First-principles data

tetragonal CoMo$_{2}$Ti$_{3}$ [No. 123] | PBEsol | lowest zone-center optical phonon frequency (negative if imaginary): 76.51 cm-1
tetragonal CdS$_{4}$SeZn$_{4}$ [No. 119] | PBEsol | lowest zone-center optical phonon frequency (negative if imaginary): 51.00 cm-1